{"formula": "Be2Si2BiSb3", "sg": "C2", "xc": "HISS", "calculated direct band gap [eV]": 1.458}
{"formula": "TaVGa2", "sg": "Amm2, orthorhombic", "case": "biaxial ε_∥ = +0.8%, (001) plane", "xc": "DFT (PBEsol)", "average DOS within approximately ±0.2 eV of the Fermi level [states/eV per atom]": 0.370, "average Fermi velocity [10⁵ m/s]": 3.426, "E_strain [meV per atom]": 1.543, "mean in-plane stress σ_∥ (positive = tensile) [GPa]": 2.107}
{"formula": "HfCo2Si2", "sg": "I4/mmm, tetragonal", "xc": "HSE06 hybrid DFT", "remark": "doubtful: it includes the strain energy of another functional's geometry", "enthalpy of formation [eV per atom]": -0.6}
{"formula": "TaNbV3Al", "sg": "R3m, rhombohedral", "xc": "r2SCAN meta-GGA", "mean atomic volume [Å^3/atom]": 15}
{"formula": "Cs2Sn2Te5S", "sg": "P1", "xc": "DFT (PBEsol)", "calculated band gap E_g [eV]": 0.7}
{"formula": "Cd4Bi", "sg": "P-3m1, trigonal", "case": "lattice parameters set to In4Bi values", "xc": "HSE06 hybrid DFT", "calculated band gap E_g [eV]": 0.0}
{"formula": "BaLaNO", "sg": "R3m", "xc": "AM05", "elastic constant C44 [GPa]": 16.09}
{"formula": "LaAgAu3", "sg": "Imm2, orthorhombic", "xc": "DFT (PBEsol)", "average DOS within approximately ±0.4 eV of the Fermi level [states/eV per atom]": 0.396, "highest zone-center phonon frequency of the computed cell [cm-1]": 189.0}
{"formula": "Mg4Se3Te", "sg": "Cm", "xc": "PET-MAD-S 1.6 (machine-learned potential)", "mean atomic volume [Å^3/atom]": 28}
{"formula": "boron trichloride", "sg": "P6_3/m, hexagonal", "case": "pressurized to 4 GPa", "xc": "rVV10", "remark": "without LO-TO splitting", "highest-frequency Γ mode without LO–TO splitting [cm-1]": 900}
{"formula": "La2YGe", "sg": "P4/mmm, tetragonal", "xc": "r2SCAN meta-GGA", "mean atomic volume [Å^3/atom]": 28}
{"formula": "MoRh2", "sg": "Cmcm", "xc": "DFT (PBEsol)", "mean atomic volume [Å^3/atom]": 14}
{"formula": "titanium phosphide", "sg": "P-6m2, hexagonal", "xc": "LAK", "average DOS within approximately ±0.2 eV of the Fermi level [states/eV per atom]": 0.295, "average Fermi velocity [10⁵ m/s]": 3.746, "spin polarization P close to the Fermi level [%]": 15.49, "largest single-site spin moment (m_max) [Bohr magnetons]": 0.634}
{"formula": "LaSc2Ga3", "sg": "P4/mmm", "xc": "vdW-DF-cx", "average DOS within approximately ±0.2 eV of the Fermi level [states/eV per atom]": 0.501}
{"formula": "Sn2TiS3Se3", "sg": "P3m1", "xc": "DFT-LDA", "mean atomic volume [Å^3/atom]": 22}
{"formula": "LiCaBi", "sg": "P6_3mc, hexagonal", "xc": "DFT (PBEsol)", "bulk modulus K [GPa]": 26}
{"formula": "Li4Br2IClF4", "sg": "Amm2, orthorhombic", "xc": "r2SCAN meta-GGA", "remark": "doubtful", "mean clamped-ion dielectric constant": 2.747, "directionally averaged long-wavelength refractive index": 1.657}
{"formula": "GaAl3BAs5", "sg": "R3m", "xc": "HSE06 hybrid DFT", "calculated band gap E_g [eV]": 0.9}
{"formula": "Sc3RhNi2", "sg": "P4/mmm, tetragonal", "xc": "vdW-DF2", "mean atomic volume [Å^3/atom]": 17}
{"formula": "KMg2Cd2Sb3", "sg": "R-3m, rhombohedral", "xc": "DFT (PBEsol)", "Hill shear modulus [GPa]": 17.91, "E_VRH [GPa]": 44.80, "elastic constant C11 [GPa]": 69.78, "elastic constant C12 [GPa]": 24.90, "elastic constant C13 [GPa]": 12.98}
{"formula": "BaVN3", "sg": "Cmcm, orthorhombic", "case": "pressurized to 16 GPa", "xc": "HSE06 hybrid DFT", "remark": "without LO-TO splitting", "highest-frequency Γ mode without LO–TO splitting [cm-1]": 1312}
{"formula": "Sn3S2Se2Te2", "sg": "P3m1", "xc": "optB88-vdW", "calculated band gap E_g [eV]": 0.0}
{"formula": "Pb3CdS4", "sg": "Pmmm, orthorhombic", "xc": "r²SCAN+rVV10+SOC", "enthalpy of formation [eV per atom]": -0.6}
{"formula": "Cs3KLi2P2", "sg": "Pm", "case": "+2.25% shear strain between [001] and [010]", "xc": "r2SCAN meta-GGA", "lowest zone-center optical phonon frequency (negative if imaginary) [cm-1]": 38.04, "mean clamped-ion dielectric constant": 5.470, "directionally averaged long-wavelength refractive index": 2.339}